Formula & Symmetry & Functional & Formation energy per atom [eV per atom] \\
\hline
Co2CuGa3 & P4/mmm & r2SCAN & -0.1 \\
TlCoCrF$_{6}$ & No. 8 & r2SCAN+U & -2.6 \\
Cr$_{2}$O$_{2}$(PO$_{4}$)(P$_{2}$O$_{7}$) & No. 14 & r2SCAN+U & -2.0 \\
La2GeS & I41/amd & r2SCAN+rVV10 & -1.8 \\
La8Ge3Se4S & R-3m & r2SCAN+rVV10 & -1.9 \\
Ba$_{3}$ScIrO$_{6}$ & No. 167 & r2SCAN & -2.7 \\
In$_{5}$GaSn & No. 74 & r2SCAN & 0.1 \\
AgAl$_{8}$ & No. 139 & r2SCAN & 0.0 \\
C15H7NO3 & P21 & r2SCAN+rVV10 & -0.2 \\
Rb2PrTmS4 & P2/m & r2SCAN+rVV10 & -2.1 \\
PrCd$_{11}$ & No. 221 & r2SCAN & -0.2 \\
TlYFeCl6 & C2 & r2SCAN+U+rVV10 & -1.8 \\